Simulation summary

| crystal | symmetry | theory | result | observed |
|---|---|---|---|---|
| Hf3ZnN | #63 | r2SCAN meta-GGA | density ρ 12.53 g/cm^3; formation energy with respect to competing phases -48 meV/atom; crystal binding energy relative to isolated atoms 6.05 eV atom⁻¹; N(E_F) 0.61 per eV per atom | - |
| Nb6InSb(210) slab | #200 | r2SCAN meta-GGA | work function Φ 4.03 eV | - |
| β-magnesium dihydride | #205 | HSEsol | calculated E_g^dir 4.29 eV; density ρ 1.61 g/cm^3; formation energy with respect to competing phases 24 meV/atom | MgH2 (tetragonal, P42/mnm): density = 1.45 g/cm³ (298 K) |
| Hg6Cd | #148 | r2SCAN meta-GGA | rigidity modulus 5 GPa; Young's modulus (Y) 14 GPa | - |